[DFT (r2SCAN)] Ba2Mg4Sn3Sb (#115): lightness (L*) = 75, CIE a* = -3, b* coordinate in CIELAB colour space = -5, chroma in the CIE L*a*b* colour space = 6
[DFT (r2SCAN)] Sc2ZrRu3 (#164): formation energy from the elements = -0.66 eV/atom